When the band of the O-H stretch of weakly hydrogen-bonded OH bonded to Si (the higher in wavenumber of 2 such; 2 modes per cell) at the reacting site before the step O-H* + Hf(NEtMe)4 → O-Hf(NEtMe)3* + HNEtMe on SiO<sub>2</sub>(101) (α-cristobalite, 4.9 single silanols/nm²) (simulation cell of 1.6 nm²) is calculated with r2SCAN+rVV10 (remark: not checked against measurements), the infrared intensity (per cell, field normal to the surface) is 8.9 km/mol.